Computed values

rock-salt TaC (Fm-3m), B migration by the vacancy mechanism, path: the lowest for long-range travel, on C's site, paired with a vacancy of C / DFT-PBEsol (remark: a rival form or path lies close; not checked against measurements) / lowest principal component of the activation elastic dipole tensor, transition state minus the orientation average of the ground state (positive if the crystal expands) -2.4 eV / second-largest eigenvalue of the migration dipole tensor P_sad − ⟨P_gs⟩, ground state averaged over its orientations, positive sign for dilation 3.6 eV / maximum eigenvalue of the elastic dipole difference P_saddle − ⟨P_gs⟩, with ⟨ ⟩ the average over orientations (positive = expansive) 23.5 eV
Ni, migration of the Re_Ni–V_Ni pair, path: the lowest for long-range travel / RPBE (remark: a rival form or path lies close; this method missed its lab check) / lowest principal component of the activation elastic dipole tensor, transition state minus the orientation average of the ground state (positive if the crystal expands) -4.2 eV / second-largest eigenvalue of the migration dipole tensor P_sad − ⟨P_gs⟩, ground state averaged over its orientations, positive sign for dilation -1.8 eV / maximum eigenvalue of the elastic dipole difference P_saddle − ⟨P_gs⟩, with ⟨ ⟩ the average over orientations (positive = expansive) 6.2 eV
m-ZrO2, germanium diffusing interstitially, path: the lowest for long-range travel within one plane, charge 0 / DFT-r2SCAN (remark: a rival form or path lies close; not checked against measurements) / lowest principal component of the activation elastic dipole tensor, transition state minus the orientation average of the ground state (positive if the crystal expands) -1.8 eV / second-largest eigenvalue of the migration dipole tensor P_sad − ⟨P_gs⟩, ground state averaged over its orientations, positive sign for dilation 5.0 eV / maximum eigenvalue of the elastic dipole difference P_saddle − ⟨P_gs⟩, with ⟨ ⟩ the average over orientations (positive = expansive) 27.5 eV
theta-TaN (P-6m2), S migration by the vacancy mechanism, path: the lowest for long-range travel within one plane, on N's site, paired with a vacancy of N / DFT-r2SCAN (remark: a rival form or path lies close; not checked against measurements) / lowest principal component of the activation elastic dipole tensor, transition state minus the orientation average of the ground state (positive if the crystal expands) -1.3 eV / second-largest eigenvalue of the migration dipole tensor P_sad − ⟨P_gs⟩, ground state averaged over its orientations, positive sign for dilation 7.7 eV / maximum eigenvalue of the elastic dipole difference P_saddle − ⟨P_gs⟩, with ⟨ ⟩ the average over orientations (positive = expansive) 10.3 eV